Relaxed structures from a DFT study of these cases:
- an O vacancy with added F near the interface of SiO2 on Si0.75Ge0.25(001) strained to Si
- an O vacancy near the interface of SiO2 on Si0.75Ge0.25(001) strained to Si

They can include metastable forms and reference structures, such as a clean host or a free molecule. Learned potentials proposed many of the starting structures, and made any amorphous part.

A periodic cell (FGe20H6O68Si113, net moment 1 μB), relaxed in r2SCAN:
208
Lattice="10.8886 0 0 0 10.8886 0 0.5327 0.1803 30.2467" pbc="T T T"
O 2.828 8.209 0.147
O 8.341 2.72 0.245
Si 4.42 4.124 0.644
Si 1.672 7.115 0.599
Si 3.949 9.329 0.633
Si 1.299 1.295 0.716
Si 7.266 1.577 0.768
Si 9.454 3.789 0.84
Si 7.469 7.39 0.766
Si 9.159 9.114 0.754
Si 2.827 5.426 1.847
Si 5.594 8.215 1.944
Si 2.841 0.05 1.974
Si 8.336 5.534 1.971
Si 0.111 8.214 1.972
Si 5.699 2.78 2.06
Si 8.306 10.861 2.099
Si 0.059 2.619 2.18
Si 4.229 1.415 3.327
Si 1.516 4.082 3.317
Si 4.216 6.789 3.26
Si 1.485 9.566 3.347
Si 7.015 4.163 3.403
Si 9.714 6.817 3.378
Si 6.865 9.562 3.409
Si 9.625 1.291 3.524
Si 2.889 2.772 4.706
Ge 5.545 5.459 4.745
Si 2.883 8.182 4.653
Si 8.31 8.199 4.705
Ge 5.518 0.03 4.789
Si 8.322 2.768 4.782
Ge 0.15 5.418 4.759
Ge 0.137 10.833 4.843
Ge 1.547 6.844 6.13
Ge 6.959 6.856 6.147
Si 4.164 9.509 6.141
Ge 1.534 1.411 6.152
Ge 6.94 1.421 6.177
Si 4.2 4.089 6.155
Si 9.672 4.069 6.182
Si 9.619 9.487 6.189
Si 5.551 2.766 7.548
Si 8.312 5.437 7.52
Si 2.877 5.451 7.539
Si 5.55 8.205 7.528
Si 11.008 8.161 7.527
Si 2.854 10.879 7.529
Si 8.301 10.891 7.543
Si 0.132 2.735 7.557
Si 4.191 1.388 8.87
Si 9.641 1.381 8.91
Si 1.52 4.076 8.893
Si 6.958 4.089 8.893
Si 4.207 6.841 8.903
Si 9.655 6.803 8.88
Si 1.486 9.52 8.878
Si 6.926 9.544 8.895
Si 8.3 8.169 10.213
Si 2.881 2.739 10.263
Si 8.302 2.751 10.279
Ge 5.57 5.439 10.278
Ge 11.005 5.41 10.264
Si 2.854 8.209 10.258
Ge 5.53 10.919 10.267
Ge 10.989 10.856 10.282
Si 9.591 9.477 11.646
Ge 1.528 1.369 11.669
Ge 6.9 1.427 11.707
Si 4.217 4.064 11.681
Si 9.652 4.067 11.692
Ge 1.517 6.809 11.666
Ge 6.974 6.838 11.686
Si 4.16 9.575 11.67
Si 11.017 2.711 13.026
Si 2.908 5.423 13.039
Si 10.93 8.113 12.996
Si 5.55 8.247 12.981
Si 8.226 10.82 12.982
Si 8.328 5.428 13.075
Si 2.855 10.896 13.118
Si 5.516 2.786 13.153
Si 9.6 1.288 14.251
Si 4.254 6.883 14.338
Si 1.408 9.439 14.31
Si 1.55 4.051 14.364
Si 6.872 9.53 14.422
Si 4.174 1.412 14.543
Si 6.975 4.124 14.484
Si 9.621 6.819 14.472
Si 10.895 10.763 15.584
Si 8.356 2.641 15.697
Si 2.832 8.181 15.675
Ge 11.036 5.364 15.76
Ge 5.804 5.798 15.805
Si 8.268 8.233 15.795
Si 2.967 2.938 15.901
Ge 5.567 10.918 15.9
O 1.068 0.906 16.311
Si 4.329 4.481 16.934
Si 10.042 3.609 16.993
Si 1.681 6.646 17.005
Si 3.952 9.621 17.109
Si 9.42 9.764 17.088
Si 7.289 1.152 17.157
O 2.289 2.68 17.437
Si 0.791 2.021 17.455
Ge 6.944 7.2 17.511
F 2.996 5.583 17.619
O 8.364 10.9 17.663
H 2.998 10.525 17.811
O 5.006 3.956 18.302
H 9.63 4.014 18.348
O 1.1 7.179 18.416
O 10.011 8.959 18.401
O 6.797 2.006 18.467
Si 5.333 8.57 18.619
O 11.212 1.227 18.783
Si 6.31 3.405 19.108
O 7.521 4.486 19.148
O 9.587 6.417 19.193
Si 10.627 7.669 19.167
Si 8 6.036 19.386
O 5.942 9.851 19.468
O 4.731 7.534 19.756
Si 10.912 1.242 20.368
O 5.791 3.152 20.596
O 11.069 8.138 20.646
O 9.32 1.167 20.717
O 0.64 2.614 20.925
O 4.655 0.801 21.006
O 7.75 6.337 20.974
Si 5.638 10.412 20.964
O 0.701 10.782 20.977
O 3.227 2.956 21.259
Si 4.55 7.673 21.37
Si 4.696 2.352 21.472
O 1.583 4.972 21.642
Si 10.941 9.435 21.611
O 7.035 10.886 21.595
O 3.028 7.266 21.725
Si 8.596 0.239 21.848
Si 1.758 3.352 21.82
O 4.915 9.204 21.777
O 9.355 9.695 21.846
O 5.517 6.676 22.183
Si 7.013 6.118 22.411
Si 2.328 6.074 22.567
O 6.989 4.555 22.854
O 5.214 2.532 22.995
O 0.792 9.156 23.008
O 8.763 0.946 23.281
O 1.498 2.84 23.325
O 3.478 5.249 23.349
O 7.69 6.973 23.606
O 1.341 6.692 23.677
Si 6.214 3.504 23.828
H 1.956 3.245 24.07
Si 0.659 8.064 24.191
O 10.007 7.753 24.467
Si 8.109 1.208 24.731
O 7.226 2.563 24.659
O 5.351 4.366 24.892
Si 3.93 5.125 24.889
Si 8.577 7.225 24.941
O 7.198 10.807 25.147
O 2.757 4.214 25.548
O 1.345 8.622 25.522
O 4.061 6.585 25.552
O 8.728 5.82 25.744
O 9.337 1.448 25.75
O 7.958 8.373 25.909
O 5.441 8.845 25.952
H 2.826 10.598 26.068
Si 6.888 9.568 26.159
O 0.766 2.709 26.397
Si 4.548 7.675 26.654
Si 2.142 9.447 26.664
Si 10.164 2.25 26.879
Si 2.044 3.584 26.858
O 9.357 3.622 27.215
Si 8.977 5.202 27.225
O 3.246 8.408 27.281
O 3.127 2.634 27.582
O 5.294 4.174 27.652
O 6.936 10.202 27.653
O 1.643 4.809 27.82
O 5.407 6.852 27.762
O 1.097 9.98 27.778
O 10.194 6.046 27.913
O 5.386 1.467 27.968
O 10.355 1.207 28.108
O 7.61 5.382 28.058
Si 4.581 2.839 28.257
Si 6.028 5.465 28.336
Si 6.165 0.254 28.726
Si 0.588 5.557 28.789
Si 11.032 10.788 28.808
O 9.927 9.767 29.418
O 1.386 6.763 29.509
O 5.111 10.216 29.535
H 7.719 7.339 29.576
O 7.233 0.958 29.703
O 4.438 3.134 29.843
O 10.92 4.48 29.846
O 5.774 5.383 29.939
H 2.355 2.429 29.982
O 0.981 0.365 30.102

A periodic cell (FGe20H6O68Si113, net moment 1 μB), relaxed in r2SCAN:
208
Lattice="10.8886 0 0 0 10.8886 0 0.5327 0.1803 30.2467" pbc="T T T"
O 8.347 2.703 0.247
O 2.834 8.19 0.151
Si 4.421 4.112 0.634
Si 1.676 7.097 0.595
Si 3.955 9.313 0.627
Si 1.299 1.275 0.709
Si 9.16 9.098 0.743
Si 7.268 1.56 0.76
Si 9.462 3.773 0.835
Si 7.471 7.372 0.755
Si 2.832 5.41 1.845
Si 5.6 8.197 1.938
Si 2.844 0.033 1.967
Si 5.7 2.765 2.049
Si 8.341 5.519 1.962
Si 0.114 8.198 1.963
Si 8.309 10.844 2.092
Si 0.067 2.604 2.177
Si 4.234 1.396 3.319
Si 1.522 4.065 3.317
Si 4.225 6.768 3.256
Si 1.49 9.546 3.34
Si 7.021 4.144 3.392
Si 9.72 6.799 3.371
Si 6.871 9.544 3.405
Si 9.633 1.27 3.516
Si 2.89 8.164 4.65
Si 2.896 2.751 4.706
Ge 5.556 5.438 4.739
Si 8.316 8.179 4.706
Si 8.331 2.748 4.775
Ge 0.158 5.404 4.756
Ge 0.144 10.812 4.838
Ge 5.526 10.903 4.784
Ge 1.539 1.387 6.147
Si 4.216 4.067 6.149
Ge 1.556 6.825 6.125
Ge 6.966 6.831 6.142
Si 4.174 9.491 6.136
Ge 6.949 1.402 6.17
Si 9.682 4.05 6.175
Si 9.629 9.467 6.187
Si 5.567 2.745 7.548
Si 2.893 5.433 7.527
Si 8.323 5.42 7.518
Si 0.135 8.142 7.528
Si 5.564 8.185 7.523
Si 2.862 10.862 7.529
Si 8.31 10.878 7.538
Si 0.145 2.716 7.554
Si 4.205 1.365 8.871
Si 9.653 1.359 8.911
Si 1.544 4.054 8.884
Si 6.969 4.073 8.898
Si 4.221 6.818 8.898
Si 9.676 6.777 8.88
Si 1.494 9.505 8.886
Si 6.937 9.528 8.89
Si 8.32 8.156 10.212
Si 2.897 2.716 10.271
Si 8.319 2.736 10.292
Ge 5.585 5.428 10.282
Ge 11.041 5.389 10.261
Si 2.868 8.185 10.266
Ge 11.006 10.85 10.294
Ge 5.542 10.895 10.273
Ge 1.543 1.348 11.687
Ge 6.906 1.407 11.704
Si 9.7 4.046 11.689
Si 4.233 4.052 11.685
Ge 1.531 6.788 11.676
Ge 6.992 6.829 11.674
Si 4.174 9.547 11.679
Si 9.614 9.462 11.652
Si 8.379 5.437 13.039
Si 10.958 8.099 13.023
Si 5.572 8.222 12.992
Si 8.236 10.812 12.99
Si 11.056 2.694 13.069
Si 2.928 5.415 13.06
Si 2.854 10.863 13.138
Si 5.542 2.77 13.16
Si 9.628 1.244 14.276
Si 1.569 4.064 14.417
Si 7.047 4.13 14.426
Si 4.304 6.844 14.362
Si 1.442 9.384 14.376
Si 6.881 9.525 14.431
Si 4.156 1.403 14.542
Si 9.641 6.802 14.493
Si 8.386 2.66 15.669
Si 2.863 8.075 15.732
Si 10.907 10.71 15.658
Ge 11.07 5.398 15.81
Ge 5.891 5.744 15.77
Si 8.283 8.236 15.818
Si 3.027 2.963 15.944
Ge 5.549 10.917 15.881
O 1.073 0.892 16.315
Si 4.38 4.515 16.924
Si 10.07 3.609 16.988
Si 7.224 1.235 17.1
Si 3.959 9.598 17.098
Si 1.629 6.683 17.165
Si 9.338 9.814 17.164
O 2.33 2.631 17.446
Si 0.821 2.014 17.457
Ge 6.942 7.181 17.5
O 8.298 0.113 17.6
H 2.995 10.503 17.782
O 0.798 7.674 18.145
F 2.415 5.777 18.246
H 9.622 3.992 18.339
O 6.74 2.062 18.42
O 5.01 4.058 18.362
Si 5.341 8.567 18.62
O 9.637 9.112 18.626
O 11.217 1.218 18.779
Si 6.3 3.449 19.119
O 7.551 4.489 19.175
O 9.576 6.465 19.21
Si 10.467 7.831 19.179
Si 7.998 6.046 19.395
O 5.949 9.854 19.462
O 4.758 7.535 19.767
Si 10.918 1.259 20.364
O 5.82 3.148 20.615
O 11.044 8.189 20.647
O 9.326 1.185 20.715
O 0.647 2.64 20.896
O 4.662 0.807 21.008
O 7.734 6.355 20.981
Si 5.647 10.419 20.956
O 0.712 10.817 21.005
O 3.24 2.966 21.259
Si 4.56 7.683 21.376
Si 4.707 2.358 21.473
O 1.589 4.988 21.629
Si 10.95 9.471 21.635
O 7.045 10.892 21.587
O 3.034 7.285 21.727
Si 1.765 3.368 21.798
O 4.926 9.214 21.779
Si 8.598 0.27 21.851
O 9.372 9.738 21.909
O 5.513 6.689 22.212
Si 7.01 6.127 22.42
Si 2.332 6.086 22.554
O 6.99 4.564 22.87
O 5.213 2.537 23.004
O 0.817 9.167 23.019
O 8.736 1.007 23.275
O 1.488 2.853 23.301
O 3.477 5.255 23.342
O 7.7 6.979 23.612
O 1.346 6.694 23.674
Si 6.207 3.513 23.838
H 1.952 3.252 24.045
Si 0.672 8.066 24.191
O 10.02 7.761 24.474
Si 8.093 1.225 24.733
O 7.206 2.578 24.696
O 5.344 4.381 24.898
Si 3.921 5.132 24.881
Si 8.589 7.23 24.94
O 7.196 10.809 25.139
O 2.752 4.213 25.54
O 1.358 8.611 25.53
O 4.04 6.588 25.558
O 8.741 5.825 25.748
O 9.324 1.444 25.757
O 7.968 8.377 25.911
O 5.448 8.836 25.943
Si 6.892 9.567 26.147
H 2.826 10.604 26.068
O 0.765 2.696 26.39
Si 4.549 7.674 26.65
Si 2.15 9.447 26.665
Si 2.041 3.576 26.844
Si 10.162 2.244 26.876
O 9.365 3.62 27.219
Si 8.979 5.2 27.224
O 3.26 8.42 27.29
O 3.124 2.627 27.572
O 6.935 10.196 27.645
O 5.295 4.164 27.651
O 1.638 4.796 27.812
O 5.407 6.845 27.757
O 1.103 9.976 27.783
O 10.19 6.041 27.929
O 5.38 1.457 27.969
O 10.356 1.202 28.109
O 7.609 5.373 28.056
Si 4.576 2.83 28.249
Si 6.027 5.457 28.328
Si 6.165 0.244 28.718
Si 0.59 5.543 28.786
Si 11.029 10.779 28.803
O 9.923 9.753 29.41
O 1.393 6.746 29.507
O 5.117 10.203 29.534
H 7.721 7.322 29.566
O 7.235 0.945 29.697
O 4.429 3.126 29.837
O 10.933 4.463 29.848
O 5.773 5.375 29.934
H 2.357 2.399 29.967
O 0.964 0.347 30.113

A periodic cell (FGe20H6O68Si113, charge -1), relaxed in r2SCAN:
208
Lattice="10.8886 0 0 0 10.8886 0 0.5327 0.1803 30.2467" pbc="T T T"
O 2.831 8.201 0.144
O 8.344 2.712 0.243
Si 4.425 4.119 0.633
Si 1.674 7.104 0.59
Si 3.953 9.323 0.623
Si 1.299 1.292 0.711
Si 9.163 9.111 0.742
Si 7.266 1.568 0.76
Si 9.457 3.784 0.832
Si 7.472 7.384 0.756
Si 2.831 5.418 1.84
Si 5.598 8.208 1.938
Si 2.841 0.043 1.967
Si 8.338 5.529 1.966
Si 0.114 8.206 1.963
Si 5.7 2.773 2.052
Si 8.307 10.853 2.092
Si 0.061 2.615 2.178
Si 4.231 1.407 3.324
Si 1.519 4.076 3.317
Si 4.221 6.779 3.256
Si 1.487 9.556 3.343
Si 7.016 4.154 3.398
Si 9.718 6.81 3.375
Si 6.868 9.555 3.406
Si 9.628 1.281 3.519
Si 2.892 2.764 4.711
Ge 5.549 5.45 4.745
Si 2.887 8.172 4.654
Si 8.313 8.191 4.711
Si 8.326 2.758 4.782
Ge 0.158 5.414 4.761
Ge 0.139 10.823 4.842
Ge 5.524 10.914 4.789
Ge 1.554 6.835 6.135
Ge 6.96 6.843 6.147
Si 4.17 9.501 6.141
Ge 1.535 1.398 6.152
Ge 6.945 1.412 6.18
Si 4.205 4.082 6.16
Si 9.679 4.061 6.18
Si 9.624 9.479 6.195
Si 8.319 5.43 7.522
Si 5.558 8.196 7.533
Si 11.018 8.153 7.536
Si 2.858 10.872 7.532
Si 0.142 2.728 7.562
Si 5.561 2.759 7.554
Si 2.885 5.447 7.552
Si 8.305 10.888 7.555
Si 4.197 1.379 8.874
Si 9.654 1.373 8.924
Si 1.527 4.066 8.907
Si 6.963 4.087 8.903
Si 4.221 6.835 8.921
Si 9.666 6.788 8.886
Si 1.491 9.514 8.892
Si 6.927 9.536 8.906
Si 8.309 8.158 10.227
Si 2.891 2.724 10.282
Si 8.314 2.753 10.299
Ge 5.59 5.439 10.301
Ge 11.016 5.404 10.284
Si 2.862 8.205 10.288
Ge 5.528 10.91 10.282
Ge 11.008 10.857 10.303
Ge 1.546 1.351 11.703
Ge 6.902 1.421 11.703
Si 4.229 4.062 11.694
Si 9.666 4.066 11.723
Ge 1.525 6.795 11.687
Ge 6.992 6.833 11.714
Si 9.612 9.466 11.654
Si 4.163 9.578 11.709
Si 10.96 8.116 13.032
Si 5.555 8.232 13.003
Si 8.229 10.819 12.98
Si 11.05 2.709 13.056
Si 2.925 5.426 13.068
Si 8.355 5.443 13.128
Si 5.548 2.782 13.165
Si 2.848 10.886 13.196
Si 9.619 1.266 14.25
Si 1.559 4.057 14.408
Si 4.257 6.894 14.374
Si 1.451 9.362 14.411
Si 6.877 9.536 14.423
Si 6.984 4.134 14.514
Si 9.684 6.813 14.535
Si 4.181 1.452 14.581
Si 10.895 10.73 15.615
Si 8.386 2.641 15.684
Ge 11.148 5.421 15.842
Ge 5.753 5.737 15.838
Si 2.736 7.952 15.815
Si 8.287 8.255 15.804
Ge 5.545 10.899 15.898
Si 3.062 3.061 15.969
O 1.073 0.889 16.285
Si 10.091 3.612 16.954
Si 3.911 9.543 17.043
Si 7.239 1.202 17.117
Si 4.058 4.835 17.123
Si 9.378 9.813 17.139
Si 0.847 2.017 17.426
O 2.374 2.577 17.43
Si 1.888 6.204 17.441
Ge 6.943 7.199 17.466
O 8.316 10.968 17.674
H 2.998 10.473 17.766
O 6.65 2.127 18.334
H 9.631 3.96 18.312
O 1.116 7.426 18.31
O 4.897 4.184 18.411
O 9.912 9.032 18.483
F 1.614 5.083 18.639
Si 5.33 8.577 18.571
O 0.352 1.231 18.761
Si 6.22 3.519 19.051
O 7.504 4.527 19.108
O 9.622 6.444 19.137
Si 10.654 7.721 19.122
Si 8.037 6.063 19.331
O 5.924 9.866 19.431
O 4.753 7.539 19.73
Si 10.924 1.244 20.336
O 5.819 3.156 20.567
O 11.057 8.137 20.645
O 9.328 1.168 20.684
O 0.641 2.608 20.925
O 7.791 6.353 20.937
Si 5.634 10.423 20.925
O 4.656 0.815 21.001
O 0.702 10.786 20.964
O 3.242 2.983 21.236
Si 4.573 7.679 21.336
Si 4.712 2.376 21.433
Si 10.939 9.439 21.588
O 7.037 10.889 21.559
O 1.571 4.973 21.677
O 3.054 7.262 21.708
Si 8.596 0.248 21.809
Si 1.768 3.353 21.795
O 4.921 9.213 21.752
O 9.357 9.709 21.856
O 5.551 6.697 22.163
Si 7.051 6.136 22.363
Si 2.346 6.081 22.553
O 7.018 4.579 22.838
O 5.226 2.562 22.966
O 0.791 9.172 22.996
O 8.748 0.968 23.246
O 1.537 2.816 23.305
O 3.503 5.261 23.338
O 7.734 6.985 23.572
O 1.385 6.716 23.683
Si 6.23 3.526 23.795
H 2.009 3.232 24.032
Si 0.687 8.083 24.175
O 10.047 7.75 24.499
O 7.23 2.582 24.645
Si 8.108 1.224 24.695
O 5.377 4.382 24.879
Si 3.953 5.132 24.871
Si 8.597 7.233 24.915
O 7.201 10.823 25.136
O 2.785 4.219 25.545
O 1.379 8.659 25.502
O 4.07 6.587 25.555
O 9.341 1.454 25.721
O 8.724 5.829 25.736
O 7.967 8.382 25.882
O 5.451 8.85 25.945
Si 6.899 9.576 26.135
H 2.857 10.625 26.102
O 0.777 2.707 26.377
Si 4.56 7.678 26.645
Si 2.163 9.46 26.661
Si 10.171 2.25 26.848
Si 2.054 3.584 26.836
O 9.371 3.624 27.196
Si 8.98 5.202 27.206
O 3.262 8.414 27.281
O 3.128 2.632 27.576
O 5.297 4.172 27.645
O 6.944 10.201 27.638
O 1.641 4.801 27.808
O 5.421 6.855 27.757
O 1.109 9.975 27.78
O 10.194 6.043 27.908
O 5.387 1.463 27.962
O 10.359 1.203 28.08
O 7.617 5.369 28.053
Si 4.583 2.836 28.245
Si 6.034 5.462 28.324
Si 6.17 0.248 28.711
Si 0.589 5.548 28.777
Si 11.034 10.79 28.791
O 9.929 9.77 29.408
O 1.389 6.753 29.501
O 5.118 10.209 29.526
H 7.724 7.331 29.567
O 7.236 0.951 29.694
O 4.442 3.129 29.833
O 10.923 4.473 29.839
O 5.778 5.379 29.93
H 2.365 2.428 29.985
O 0.973 0.375 30.091

A periodic cell (FGe20H6O68Si113, net moment 1 μB), relaxed in r2SCAN:
208
Lattice="10.8886 0 0 0 10.8886 0 0.5327 0.1803 30.2467" pbc="T T T"
O 8.329 2.714 0.245
O 2.815 8.203 0.151
Si 4.4 4.121 0.634
Si 1.657 7.108 0.593
Si 3.935 9.326 0.626
Si 1.278 1.288 0.707
Si 9.14 9.107 0.742
Si 7.25 1.572 0.758
Si 9.441 3.786 0.834
Si 7.449 7.384 0.753
Si 2.812 5.422 1.843
Si 5.58 8.21 1.937
Si 2.825 0.048 1.963
Si 5.681 2.775 2.047
Si 8.318 5.531 1.959
Si 0.094 8.209 1.961
Si 8.291 10.855 2.089
Si 0.048 2.618 2.175
Si 4.214 1.41 3.318
Si 1.501 4.08 3.315
Si 4.204 6.782 3.254
Si 1.47 9.562 3.334
Si 6.999 4.157 3.389
Si 9.698 6.811 3.367
Si 6.852 9.557 3.402
Si 9.614 1.283 3.513
Si 2.87 8.181 4.644
Si 2.876 2.767 4.703
Ge 5.534 5.453 4.736
Si 8.297 8.192 4.702
Ge 5.507 0.029 4.781
Si 8.311 2.763 4.771
Ge 0.136 5.418 4.752
Ge 0.126 10.827 4.834
Ge 1.521 1.401 6.144
Si 4.192 4.084 6.148
Ge 1.531 6.845 6.116
Ge 6.945 6.845 6.138
Si 4.154 9.507 6.132
Ge 6.93 1.417 6.165
Si 9.661 4.065 6.171
Si 9.612 9.481 6.18
Si 11.015 2.731 7.548
Si 5.548 2.762 7.542
Si 8.304 5.435 7.516
Si 2.865 5.457 7.52
Si 5.544 8.2 7.518
Si 11.005 8.16 7.525
Si 2.846 10.88 7.526
Si 8.294 10.891 7.53
Si 4.189 1.384 8.867
Si 9.637 1.371 8.903
Si 1.516 4.081 8.876
Si 6.949 4.087 8.893
Si 4.195 6.838 8.891
Si 9.653 6.796 8.876
Si 1.477 9.522 8.883
Si 6.922 9.541 8.88
Si 8.296 8.171 10.212
Si 8.299 2.741 10.281
Si 2.882 2.754 10.253
Ge 5.557 5.444 10.268
Ge 11.008 5.407 10.262
Si 2.853 8.208 10.268
Ge 5.536 10.912 10.262
Ge 10.992 10.866 10.289
Si 9.595 9.479 11.646
Ge 1.529 1.395 11.658
Ge 6.898 1.413 11.707
Si 4.22 4.071 11.685
Si 9.658 4.057 11.684
Ge 1.512 6.802 11.665
Ge 6.949 6.843 11.666
Si 4.176 9.573 11.674
Si 8.303 5.424 13.029
Si 10.94 8.113 13.006
Si 5.559 8.244 13.009
Si 8.228 10.823 13.003
Si 11.035 2.719 13.052
Si 2.915 5.44 13.055
Si 2.871 10.936 13.093
Si 5.536 2.783 13.159
Si 9.622 1.275 14.274
Si 1.454 9.465 14.27
Si 1.565 4.068 14.397
Si 9.595 6.778 14.427
Si 4.282 6.866 14.376
Si 6.994 4.129 14.482
Si 6.886 9.527 14.459
Si 4.182 1.426 14.564
Si 10.936 10.728 15.6
Si 8.373 2.644 15.709
Ge 11.016 5.389 15.74
Si 2.843 8.199 15.659
Ge 5.809 5.742 15.829
Si 8.297 8.193 15.806
Si 3.011 2.986 15.942
Ge 5.579 10.931 15.933
O 1.083 0.896 16.313
Si 1.159 7.172 16.832
Si 10.069 3.622 16.987
Si 4.34 4.502 17.065
Si 3.958 9.612 17.117
Si 9.475 9.696 17.107
Si 7.345 1.131 17.185
O 2.308 2.659 17.447
Si 0.809 2.017 17.453
Ge 6.959 7.166 17.516
O 8.412 10.857 17.606
F 3.314 5.48 17.831
H 3.014 10.519 17.828
O 5.187 3.755 18.223
H 9.663 4.033 18.34
O 1.069 7.244 18.47
O 9.942 8.981 18.52
O 6.993 1.918 18.575
Si 5.346 8.549 18.623
O 11.208 1.217 18.773
Si 6.434 3.325 19.14
O 7.602 4.451 19.198
O 9.59 6.421 19.273
Si 10.609 7.691 19.258
Si 8.011 6.019 19.418
O 5.936 9.854 19.455
O 4.774 7.525 19.781
Si 10.927 1.252 20.361
O 5.859 3.122 20.619
O 9.338 1.198 20.727
O 11.049 8.146 20.743
O 0.679 2.625 20.887
Si 5.641 10.423 20.949
O 4.65 0.808 21.004
O 7.704 6.344 20.991
O 0.709 10.797 20.992
O 3.267 3.003 21.227
Si 4.557 7.687 21.384
Si 4.717 2.361 21.466
O 1.584 4.991 21.624
O 7.041 10.908 21.568
O 3.027 7.298 21.726
Si 10.942 9.473 21.665
Si 1.788 3.373 21.783
O 4.929 9.219 21.78
Si 8.592 0.284 21.851
O 9.361 9.749 21.909
O 5.496 6.694 22.237
Si 6.992 6.126 22.434
Si 2.315 6.1 22.548
O 6.974 4.565 22.887
O 5.199 2.54 23.004
O 0.794 9.214 23.068
O 8.713 1.021 23.276
O 1.532 2.841 23.284
O 3.455 5.272 23.347
O 7.689 6.983 23.618
O 1.32 6.715 23.655
Si 6.186 3.514 23.848
H 1.972 3.257 24.033
Si 0.655 8.077 24.207
O 10.004 7.766 24.488
Si 8.074 1.229 24.736
O 7.18 2.578 24.71
O 5.317 4.383 24.902
Si 3.898 5.142 24.885
Si 8.573 7.234 24.949
O 7.183 10.808 25.138
O 2.727 4.223 25.538
O 4.02 6.594 25.569
O 1.345 8.586 25.558
O 9.306 1.448 25.759
O 8.72 5.825 25.752
O 7.951 8.378 25.922
O 5.432 8.841 25.943
Si 6.876 9.57 26.149
H 2.801 10.599 26.061
O 0.746 2.701 26.388
Si 4.536 7.681 26.656
Si 2.135 9.446 26.675
Si 2.021 3.582 26.843
Si 10.145 2.249 26.878
O 9.349 3.624 27.224
Si 8.963 5.203 27.228
O 3.255 8.431 27.306
O 3.108 2.636 27.568
O 6.917 10.206 27.645
O 5.278 4.174 27.653
O 1.619 4.802 27.813
O 5.399 6.854 27.76
O 1.093 9.984 27.792
O 10.173 6.048 27.929
O 5.362 1.468 27.969
O 10.341 1.208 28.111
O 7.595 5.375 28.064
Si 4.557 2.841 28.248
Si 6.013 5.464 28.332
Si 6.147 0.254 28.717
Si 0.574 5.552 28.786
Si 11.012 10.786 28.807
O 9.904 9.759 29.408
O 1.377 6.757 29.504
O 5.098 10.215 29.533
H 7.699 7.336 29.564
O 7.218 0.955 29.695
O 4.405 3.136 29.836
O 10.915 4.475 29.85
O 5.755 5.383 29.937
H 2.329 2.407 29.956
O 0.939 0.355 30.121
